Task: estimate the DFT (r2SCAN) result for a (100)-oriented surface of ZrAu (P4/nmm, no. 129) (film thickness 12.3 Å).
Answer: average nearest-neighbor distance 2.816 angstrom, geometric slab thickness excluding atomic radii 10.52 angstrom and minimum interatomic distance 2.763 angstrom

Task: estimate the hybrid DFT (HSE06) result for a neutral Ga-on-La antisite (8-fold site) in La3YGa4 (P4/mmm) (32-atom cell, from the pure elements) (remark: doubtful: it includes the strain energy of another functional's geometry).
Answer: ΔE_f 1.38 eV

Task: estimate the DFT (r2SCAN) result for a (110)-oriented surface of AgIn5 (P4/mmm, no. 123) (film thickness 9.2 Å).
Answer: surface energy 0.44 J m-2

Task: estimate the r2SCAN+rVV10 result for a (001)-oriented surface of Nb4CrN5 (I4/m, no. 87) (film thickness 6.5 Å).
Answer: DOS near E_F (about ±0.2 eV) 0.380 states/eV per atom, spin polarization around the Fermi energy 38.66 % and maximum atom-resolved spin moment 2.987 Bohr magnetons

Task: estimate the HSE12s+SOC result for the (110) surface of V2MoPd (P4/mmm) (10.8 Å film).
Answer: calculated VBM–CBM gap 0.00 eV

Task: estimate the hybrid DFT (HSE06) result for a (101)-oriented surface of CaPd4Sn2 (I4/mcm, no. 140) (film thickness 11.6 Å).
Answer: calculated VBM–CBM gap 0.00 eV

Task: estimate the hybrid DFT (HSE06) result for a neutral Sc vacancy (site 3 of 3) in Sc5N4 (R-3m, no. 166) (36-atom supercell).
Answer: DOS near E_F (about ±0.4 eV) 0.122 states/eV per atom

Task: estimate the HISS result for Pd25Ge9 (P-3, no. 147).
Answer: DOS near E_F (about ±0.4 eV) 0.309 states/eV per atom